Ru6NiCu2Al5 (P4mm), Fe substituting for Ru (site 3 of 6), 16.7% Fe by PBEsol+DMFT → long-time d-shell moment in the paramagnet (maximum over sites) 1.402 Bohr magnetons, largest instantaneous d-electron local moment 2.093 Bohr magnetons